compound  symmetry  case  functional  remark  enthalpy of solution from the pure element [eV]
B2 NiAl  Pm-3m  dilute In solute  r2SCAN meta-GGA  it replaces Al; with a chemical potential of -1.14 eV for the replaced atom  0.47
cubic SnTe  -  dilute Mn solute  r²SCAN+rVV10  it replaces Sn; with a chemical potential of -0.49 eV for the replaced atom  -0.73